the bimolecular gas-phase abstraction step SiCl3 + RhCl3 → SiCl4 + RhCl2 was studied in ωB97M-V//ωB97X-D3(BJ) (remark: this method missed its lab check on transition metals' reaction enthalpies; a ground state's spin is unsure), where its 298 K reaction enthalpy equals -277.6 kJ/mol, its free enthalpy of reaction ΔrG at 100 °C and 1 bar equals -265.9 kJ/mol, its free enthalpy of reaction ΔrG at 200 °C and 1 bar equals -262.7 kJ/mol, its free enthalpy of reaction ΔrG at 300 °C and 1 bar equals -259.6 kJ/mol and its free enthalpy of reaction ΔrG at 400 °C and 1 bar equals -256.5 kJ/mol.
Within PBE0-D3(BJ)//ωB97X-D3(BJ), the gas-phase abstraction Ni(EtCp)2 + H → Ni(cyclo[C(CH2CH2)CHCHCHCH])(EtCp) + H2 (remark: the same calculation in ωB97M-V missed its lab check on transition metals' reaction enthalpies) is found to have a 298 K reaction enthalpy of -9.1 kJ/mol.
the gas-phase reaction Zn(NEt2)2 + H2O → Zn(NEt2)(OH) + HNEt2 was studied in PBE0-D3(BJ) (remark: not checked against measurements), where its ΔH_298K for the reaction equals -14.9 kJ/mol and its ΔS_rxn at 298 K and 1 bar equals 43 J/(mol K).
Within r²SCAN-D4//ωB97X-D3(BJ), the ligand-exchange pathway from TiF4 + AlH(CH3)2 to TiHF3 + Al(CH3)2F in the gas phase (remark: not checked against measurements) is found to have a 298 K reaction enthalpy of 12.2 kJ/mol.